According to optB88-vdW, S₃Se₃TiZr₂ (P3m1, #156) (remark: doubtful: it includes the strain energy of another functional's geometry) has a ΔHf of -1.5 eV atom⁻¹.
According to r2SCAN, Ca₂HfP₃SbZr (Pm, #6) (4 GPa) has an electronic DOS in a window of about ±0.2 eV centered on the Fermi energy of 0.147 states/eV per atom.
According to SevenNet-l3i5 (machine-learned potential), CuIn (Pmma, #51) has a ΔHf of 0.1 eV atom⁻¹.
According to HSEsol, BCu₂InSe₄ (I4̄, #82) has a directional harmonic mean hole mass ⟨1/mh*⟩⁻¹ of 0.311 m0.
At the HSE06 level, MnMo₃ (Cmmm, #65) shows a computed electronic band gap of 0.0 eV.
At the HISS+SOC level, Mg2ZrO4 (Imma) shows a computed min. direct gap of 6.382 eV.
According to r2SCAN, GaInNa₂Se₄ (I4̄, #82) has an effective mass of electrons of 0.24 m0.
At the r2SCAN level, LaMn2AlGaB (P4mm) shows a net magnetic moment μ of 0.8 Bohr magnetons per atom.
At the SCAN0 level, FNa₃Te (Pm3̄m, #221) (uniaxial strain ε = +2.4% along [111]) shows a computed min. direct gap of 4.473 eV.
At the r2SCAN level, BrCs₂Hg (Cmcm, #63) shows an atomic volume of 51 Å³ per atom.
At the PBEsol level, Mg₂Sn₂Sr (I4/mmm, #139) shows a lowest zone-centre optic mode frequency (negative when imaginary) of 41.39 cm-1.
According to LDA, Hg₂SnTe₄Zn (P4̄m2, #115) (remark: without LO-TO splitting) has an ω_max(Γ) of 175 cm-1.
According to PET-MAD-S 1.6 (machine-learned potential), Ag₂GaLuSe₄ (I4̄, #82) (remark: without LO-TO splitting) has an ω_max(Γ) of 232 cm-1.
At the HSE06 level, Ag₅Ba₂LaSSe₅ (Cm, #8) (-0.5% (010) biaxial strain) shows a computed min. direct gap of 2.179 eV.
According to r2SCAN, Ni₅Pt (Cmmm, #65) (with the lattice vectors of CoNi₅) has a net magnetic moment μ of 0.7 Bohr magnetons per atom.
According to LDA, Ni₅PdV₂ (I4/mmm, #139) (remark: doubtful: it includes the strain energy of another functional's geometry) has an E_mix (ref. VPd₃ and VNi₃, both Pm3̄m) of 39.26 meV/atom.